Calculated properties

Q: What does harmonic transition-state theory on rev-vdW-DF2 give for HCOOH* → HCOO* + H* on Ru(10-15) precovered with 0.6 cymene nm⁻² (1.69 nm² cell, cymene: p-cymene) (remark: this method missed its lab check on clean surfaces' barriers; an adsorbed state may be short-lived; the search may have missed a lower arrangement of the layer)?
A: The log10(kf/s⁻¹) at 200 °C is 9.4, the log10(kf/s⁻¹) at 300 °C is 10.0 and the log10(kf/s⁻¹) at 400 °C is 10.5.

Q: What does HSE06 give for tetragonal (P42/nmc) Hf0.5Zr0.5O2 with Ca on 3.12% of the cation sites and Ta on 6.25% of the cation sites (stress-free, one quasi-random Zr15Hf14Ta2CaO64 cell) (remark: not checked against measurements; the tetragonal cell is distorted, and is tetragonal only on average)?
A: The smallest pseudocubic lattice constant is 5.089 Å, the pseudocubic lattice parameter bpc, with apc ≤ bpc ≤ cpc is 5.091 Å and the largest pseudocubic lattice parameter is 5.174 Å.

Q: What does PBEsol give for F diffusion along the coincidence interface of Rh(111) with bcc Ta(110) (CSL-type match of 6:5 surface cells, in-plane rotation 19.5°, Ta strain -0.4% and -2.4%) (remark: the same calculation in r2SCAN missed its lab check; an idealized interface; metastable, as the host can rebuild around the defect)?
A: The energy of the F_Rh–V_Rh pair relative to the most stable F state there is 0.73 eV.

Q: What does transition-state theory with Eckart tunneling on ωB97M-V//ωB97X-D3(BJ) give for the gas-phase conversion of ReF6 to Re(SiCl3)F5 via silylation by Si2Cl6 with release of SiCl3F (remark: not checked against measurements; strong spin-orbit coupling is left out)?
A: The common logarithm of the high-pressure limiting rate coefficient in cm³ molecule⁻¹ s⁻¹ at 100 °C is -48.5, the common logarithm of the high-pressure limiting rate coefficient in cm³ molecule⁻¹ s⁻¹ at 200 °C is -41.5, the common logarithm of the high-pressure limiting rate coefficient in cm³ molecule⁻¹ s⁻¹ at 300 °C is -37.0 and the common logarithm of the high-pressure limiting rate coefficient in cm³ molecule⁻¹ s⁻¹ at 400 °C is -33.7.

Q: What does r2SCAN on HSE06 geometries give for sodium at the gallium position in cubic GaAs (q = -1, S = 1/2, approximately C_3v symmetry)?
A: The net spin magnetization summed over all As sites is 0.88 electrons, the net spin magnetization summed over all Ga sites is 0.06 electrons and the net spin magnetization summed over all Na sites is 0.06 electrons.

Q: What does rev-vdW-DF2 give for CHCHCCHCH adsorbed on Rh(100) (remark: this method missed its lab check)?
A: The formation energy with CH4(g) and H2(g) as reference states is 3.80 eV.

Q: What does PBEsol give for F diffusion in bulk Mo (remark: the same calculation in r2SCAN missed its lab check)?
A: The Q (formation + migration) is 0.65 eV.

Q: What does ωB97X-D3(BJ) give for gaseous Mo(cyclo[NSiH2NHSiH2])(N(CH3)2)3?
A: The dipole moment is 0.86 D.

Task: estimate the r2SCAN result for an extra Hf atom in hydrogenated amorphous silicon nitride (SiN:H) with 20% H (charge 0, mean over cells' lowest sites) (remark: this method missed its lab check; the glass is a bond-switching model).
Answer: NN distance around Hf 1.91 Å

Task: estimate the r2SCAN ΔSCF on r2SCAN+rVV10 geometries result for a surface Hf atom (bonded to 6 O, and to C of the adsorbate; 1.2 Å below the adsorbate-free surface's top heavy atom) beside intact adsorbed CO on clean monoclinic HfO2(001) slab (at a coverage of 0.95/nm²) (remark: its lab check passed, but had no case like this; the surface is metastable, as it has a lower form; a bond of the surface opens; less sure for a transition metal in a compound).
Answer: XPS chemical shift of Hf 4f7/2 from the substrate component -0.25 eV, Hf 4f7/2 XPS shift due to initial-state effects, measured from the substrate's own peak -0.37 eV and ΔBE_final(Hf 4f7/2) vs. substrate peak 0.12 eV

Q: What does PBEsol on r2SCAN+rVV10 geometries give for a shorted FeCAP made of (001)-oriented Pca21 Hf0.5Zr0.5O2 and Hf(0001) electrodes (8 cation monolayers, chemically ordered, hcp Hf epitaxially strained to the ferroelectric, atomically sharp interfaces, monodomain, P referenced to the Fm-3m fluorite phase) (remark: the same calculation in HSE06 missed its lab check; the electrode is strained by up to 5.1%)?
A: The electron injection barrier at the electrode to which the polarization points is 1.29 eV.

Q: What does r2SCAN with a full core hole give for an O atom (of a hydroxyl; neighbours In at 2.18 Å (which has 5 O), In at 2.30 Å (5 O), In at 2.35 Å (6 O); H at 0.977 Å; 0.98 Å from the defect) at interstitial H (charge +1; as a hydroxyl; nearest metals In at 2.6 Å, In at 2.6 Å, In at 2.7 Å, Ga at 2.8 Å and Ga at 2.8 Å) in low-density a-InGaZnO4 (ρ = 5.53 g/cm³) (1 eV broadening applied, energy calibrant: measured ZnO peak) (remark: such values missed their lab check; a learned potential made the glass; includes a lasting rearrangement of the glass)?
A: The O K-edge onset energy (σ = 0.25 Mb) is 533.24 eV, the absorption-weighted mean photon energy ⟨E⟩ at the O K edge from 528 to 548 eV is 539.20 eV, the position of the 1st of 3 absorption peaks at the O K edge is 536.1 eV, the O K-edge absorption peak energy (2nd of 3 peaks) is 538.6 eV and the O K-edge photoabsorption peak location (no. 3 of 3) is 546.6 eV.

Q: What does HSE06 give for Ag on Ge's site in rutile GeO2 (P42/mnm) (charge -1, spin 1, about D2h symmetry, nucleus: O with 3 Ge at 1.86 to 1.90 Å, 4.38 Å from the atom with the most spin, mean of 2 alike)?
A: The smallest-magnitude principal value of the ¹⁷O hyperfine tensor is -5.44 MHz, the oxygen-17 hyperfine interaction tensor eigenvalue with the middle absolute value is -5.45 MHz, the principal component of A(¹⁷O) with the largest absolute value is -9.60 MHz and the core-polarization contribution to the ¹⁷O isotropic hyperfine coupling constant is 0.92 MHz.

Task: estimate the r2SCAN+rVV10 result for CH4 over a complete fcc-hollow H adlayer on Co(0001) (intact molecule, surface coverage 1.19 nm^-2).
Answer: surface distortion energy 0.00 eV, deformation energy of the adsorbate 0.00 eV, adsorbate-slab interaction energy, excluding deformation energies -0.14 eV, adsorption energy contribution from nonlocal vdW correlation -0.10 eV, ΔE_ZPE on adsorption 0.02 eV and maximum adsorbate vibrational wavenumber (harmonic approximation) 3145 cm^-1

Task: estimate the DD-PBE0 result for amorphous indium zinc oxide (1:5 In:Zn) with one O replaced by N (O site, pre-defect bonds 2.08/2.08 Å to Zn and 2.20/2.31 Å to In, EF = EC, vs. ½N2 and ½O2) (remark: a learned potential made the glass; not checked against measurements, and a related check on crystals missed; one site in one model; includes a lasting rearrangement of the glass).
Answer: formation energy in charge state +1 5.40 eV

Q: What does HSE06 give for interstitial P in Zn4SeS3 (P-43m) (an ordered alloy) (remark: a lower state may be missing; this method missed its lab check on levels)?
A: The zero-phonon line (ZPL) for electron capture at q = +1 is 1.86 eV and the Franck–Condon relaxation energy on electron trapping by the +1 charge state is 2.01 eV.